Computed values

- gaseous HfCl(NH2), name: amidochlorohafnium: r²SCAN-D4//ωB97X-D3(BJ) (remark: not checked against measurements) vertical detachment energy of the anion 0.87 eV
- Ru(0001) surface covered by a quarter monolayer of oxygen on hcp sites in a (2×2) pattern, reaction MoO2Cl2 → MoOCl2* + O*, 1.01 nm² cell: rev-vdW-DF2//r²SCAN+rVV10 (remark: r2SCAN+rVV10 missed its lab check on barriers; a higher saddle may lie on the way) activation energy from the adsorbed state 0.55 eV, TS energy relative to separated reactants -1.42 eV
- perovskite SrZrO3, (001) film at -3% biaxial strain, space group P21/m: DD-PBE0 on r²SCAN+rVV10 geometries (remark: not checked against measurements) calculated E_gap 5.87 eV
- alpha-quartz SiO2 (P3_221, trigonal), carbon-germanium pair (C_O–Ge_Si), charge 0, spin 1, about C1 symmetry, nucleus: O with 2 Si at 1.61 Å, 3.22 Å from the atom with the most spin: HSE06 hybrid DFT ¹⁷O Fermi contact term -3.31 MHz, ¹⁷O anisotropic HFCC A_aniso (A∥ = A_iso + 2A_aniso) -0.95 MHz, quadrupolar coupling constant χ of oxygen-17 -5.46 MHz, asymmetry parameter η 0.20, N↑ − N↓ in the atom's Voronoi cell 0.014 electrons, l = 0 projected spin population in the atom's PAW sphere 0.001 electrons
- W(CH3)3(CH)* dissociation into W(CH3)2(CH)* and CH3* on W(110): rev-vdW-DF2 (remark: this method puts whole depositions too far uphill) surface reaction energy ΔE, each adsorbate in its own cell -0.74 eV
- the aqueous cleavage of the Si-O bond of Si(OSiH3)(OH)2-OSiH3 (a cluster model of SiO2) by OH⁻ with N(CH3)4⁺, 3 further explicit waters, etchant at 1 mol/L, its parts already together, associative path: ωB97M-V/SMD//B3LYP-D4 (remark: this method missed its lab check; the change with temperature is unreliable) Gibbs free energy barrier at 80 °C (largest rise from the reactants or any preceding minimum) 59.7 kJ/mol, log₁₀(k_TST/s⁻¹) per bond (80 °C, [preassociated etchant] = 1 M) 4.0
- TaC (Fm-3m, cubic), vacancy-mediated silver diffusion, on Ta's site, paired with a vacancy of Ta: r2SCAN meta-GGA (remark: not checked against measurements) solute–vacancy binding enthalpy at 0 K (positive when the pair is bound) -0.11 eV
- Si solute at the Σ5(210)[001] STGB in fcc Cu, substituting for Cu 1.1 Å from the boundary plane, one solute atom per 0.86 nm²: r2SCAN meta-GGA (remark: this method missed its lab check) ΔE_seg (bulk Cu substitutional reference, negative = exothermic segregation) -0.38 eV